amorphous InGaZnO4 of low density (5.53 g/cm³), In atom (bonded to 5 O; to 6 O without the defect; 2.12 Å from the defect) at an O vacancy (charge +2; the missing O was bonded to 2 In and 1 Ga; nearest metals In at 2.1 Å, In at 2.5 Å, Ga at 2.6 Å, Ga at 3.2 Å and Zn at 3.6 Å) / LAK on r2SCAN geometries (remark: such values missed their lab check, which had only other elements; a learned potential made the glass; includes a lasting rearrangement of the glass; the sign means little, as η is near 1) / C_Q(¹¹⁵In): 239 MHz
an adlayer of CH3O on Ni/Si-terminated NiSi(010) (axes b < a < c), 1.16 nm² cell / RPBE//rev-vdW-DF2 (remark: not checked against measurements) / ΔE<sub>f</sub> per adsorbate at θ = 0.9 nm⁻² (ref. CH<sub>4</sub>(g), H<sub>2</sub>O(g), H<sub>2</sub>(g)): 0.45 eV / ΔE<sub>f</sub> per adsorbate at θ = 1.7 nm⁻² (ref. CH<sub>4</sub>(g), H<sub>2</sub>O(g), H<sub>2</sub>(g)): 0.49 eV / ΔE<sub>f</sub> per adsorbate at θ = 3.5 nm⁻² (ref. CH<sub>4</sub>(g), H<sub>2</sub>O(g), H<sub>2</sub>(g)): 0.57 eV / ΔE<sub>f</sub> per adsorbate at θ = 5.2 nm⁻² (ref. CH<sub>4</sub>(g), H<sub>2</sub>O(g), H<sub>2</sub>(g)): 0.57 eV / ΔE<sub>f</sub> per adsorbate at θ = 6.9 nm⁻² (ref. CH<sub>4</sub>(g), H<sub>2</sub>O(g), H<sub>2</sub>(g)): 0.64 eV
ligand redistribution Ir(CH<sub>2</sub>CHCH<sub>2</sub>)(CO)<sub>3</sub>(g) + SiH<sub>2</sub>Cl<sub>2</sub>(g) → IrCl(CO)<sub>3</sub>(g) + SiH<sub>2</sub>ClCH<sub>2</sub>CHCH<sub>2</sub>(g) / ωB97M-V//ωB97X-D3(BJ) (remark: not checked against measurements; part of the path wasn't followed, so the barrier may be higher) / 298 K activation enthalpy for the singlet channel measured from the separated-reactant asymptote: 103.1 kJ mol⁻¹
In-Ga-Zn oxide (amorphous, 1:1:4 metal atomic ratio), O atom (bonded to 1 Ga and 3 Zn; 3.01 Å from the defect) at an O vacancy holding one H (charge +1; as H on metal; the missing O was bonded to 4 Zn; nearest metals Zn at 2.1 Å, Zn at 2.3 Å, Zn at 2.4 Å, Zn at 2.6 Å and Zn at 3.3 Å) / HSE06 on r2SCAN geometries (remark: such values missed their lab check; a learned potential made the glass; includes a lasting rearrangement of the glass) / electric quadrupole coupling constant C_Q of the O-17 nucleus: -0.98 MHz